compound; space group; system; functional; remark; result
(110) cubic mercury(II) fluoride surface; -; thickness t = 9.8 Å; DFT-PBEsol; -; ionization potential 7.34 eV
(100) CaRh2GeP surface; I4mm, tetragonal; thickness t = 4.0 Å; MS0; doubtful: it includes the strain energy of another functional's geometry; surface energy 1.44 J/m²
pyrochlore lanthanum stannate; -; Br replacing O (next to 4 La), sublattice concentration 1/28; DFT-r2SCAN; -; substitution energy 8.98 eV
GaAlAs2; Pm; neutral Ga vacancy (site 3 of 3), 48-atom cell, from the pure elements; DFT-r2SCAN; -; defect formation energy 4.17 eV
Ba2PdAu3Zn4; P-4m2, tetragonal; Hg replacing Au (4-fold site), sublattice concentration 1/12; MS1; -; density of states within about 0.4 eV of the Fermi level 0.466 states/eV per atom
Ca2Cu2CoO2S2; I4/mmm, tetragonal; -; DFT (LDA); doubtful; largest spin moment on one atom 1.459 μB
ScSe2; -; Zr replacing Sc in a sheet, sublattice concentration 1/12; DFT-r2SCAN; -; "net spin moment of the cell 1 μB; largest spin moment on one atom 0.356 μB"
Mg5AgIn4; P4/mmm, tetragonal; neutral Mg-on-Ag antisite, 40 atoms per supercell, pure elements as reference; DFT-r2SCAN; -; defect formation energy 0.64 eV
SrPdF6; R-3m, rhombohedral; S replacing F, sublattice concentration 1/24; MN15-L; -; "computed widest gap near the Fermi level 1.297 eV; computed gap between filled and empty levels 1.297 eV"
BaGeP2; I-42d; (110) surface, 5.1 Å film; DFT-HSE06; -; computed band gap 1.85 eV
Ni2AgSi; -; thin (110)-oriented layer, ~8 Å thick, indexed on the ordered crystal's axes, outermost Ag replaced by Zn; DFT-HSE06; doubtful; work function 4.58 eV
Cd4Zn3S7; Imm2; Se substituting for S (site 1 of 7), 14.3% Se; DFT-HSE06; -; "lattice constant a 4.024 Å; lattice constant b 4.037 Å; lattice constant c 40.43 Å; mean distance from the doped site to its 4 nearest neighbours 2.544 Å; change in volume per atom 2.021 %"
Cu3Ga3S4O2; P-1, triclinic; -; DFT-r2SCAN; doubtful: it includes the strain energy of another functional's geometry; energy of mixing from CuGaO2 and CuGaS2 in the R-3m structure 76.18 meV/atom
Ba2AuP; R-3m, rhombohedral; neutral P-site vacancy, 28-atom host supercell; DD-RSH-CAM; doubtful; net spin moment of the cell 1 μB
(100) TlIn4I5 surface; Immm, orthorhombic; thickness t = 4.8 Å; HSE03; -; ionization potential 5.58 eV
Cu2MoSe4; I-42m, tetragonal; nanosheet, 2L; r2SCAN+rVV10; -; electron affinity 4.40 eV
Y4As3Sb; Cmmm; S substituting for As (site 1 of 2), 1 in 12; DFT-r2SCAN; -; density of states within about 0.4 eV of the Fermi level 0.120 states/eV per atom
(010) ScHfAu4 surface; C2/m, monoclinic; thickness t = 3.5 Å; DFT-r2SCAN; -; surface energy 1.63 J/m²
MnGa2O4; I-4; Al substituting for Ga (site 2 of 2), 1 in 10; DFT-r2SCAN; -; "lattice constant a 4.728 Å; lattice constant c 8.381 Å; mean distance from the doped site to its 4 nearest neighbours 1.758 Å; change in volume per atom -0.779 %"
Hf6FeGe2; P31m, trigonal; neutral Fe-on-Ge antisite, 27 atoms per supercell, pure elements as reference; DFT-r2SCAN; -; defect formation energy 2.71 eV
SrLa4Se5; I4/mmm; (110) surface, 12.1 Å film; vdW-DF3-opt1; -; density of states within about 0.2 eV of the Fermi level 0.574 states/eV per atom
Ru3IrCo3; P3m1, trigonal; -; HSEsol; -; "density of states within about 0.4 eV of the Fermi level 0.534 states/eV per atom; spin polarisation near the Fermi level -3.76 %; largest spin moment on one atom 2.265 μB"
orthorhombic copper germanate; -; Te replacing Cu, sublattice concentration 1/8; r2SCAN+D3(BJ)-ATM; not the ground state; substitution energy 2.28 eV
MgAg3Ga3; R-3, rhombohedral; neutral C in an interstitial position, 28 atoms per supercell, pure elements as reference; DFT-PBEsol; -; defect formation energy 2.13 eV
BaIn2O4; Fd-3m; neutral O interstitial, 28-atom cell, from the pure elements; MACE-MPA-0 (machine-learned potential); -; defect formation energy 0.31 eV
YTi3O6; R3, rhombohedral; -; DFT-r2SCAN; -; energy of formation -3.25 eV per atom
(11-20) Rb2LiAlF6 surface; P-3m1, trigonal; thickness t = 11.7 Å; DFT-PBEsol; -; surface energy 0.28 J/m²
karrooite (magnesium dititanate); Cmcm, orthorhombic; Co replacing Ti, sublattice concentration 1/12; DD-r2SCANH; -; "computed gap between filled and empty levels 3.130 eV; net spin moment of the cell 5 μB; largest spin moment on one atom 3.339 μB"
Nb8Se3S; I4mm, tetragonal; -; HSE06+D3(BJ); -; volume 16.9 Å³ per atom
Al3Ga3N5P; P1, triclinic; -; PET-OMat-S+D3(BJ) (machine-learned potential); -; "longitudinal speed of sound in a polycrystal 7.933 km/s; transverse speed of sound in a polycrystal 4.557 km/s; elastic Debye temperature 654.2 K"
Ti4Co3IrAs4; P-43m, cubic; -; DFT-r2SCAN; -; energy of formation -0.89 eV per atom
Cr4Ru8Be3Sn; Pm-3m; -; DFT-PBEsol; -; "energy of mixing from CrRu2Sn and CrRu2Be in the Fm-3m structure 60.25 meV/atom; shear modulus (Hill average) 106.7 GPa; Young's modulus (Hill average) 281.8 GPa; highest zone-centre vibration of the computed cell 403.6 cm⁻¹; Poisson's ratio (Hill average) 0.321; longitudinal speed of sound in a polycrystal 6.440 km/s"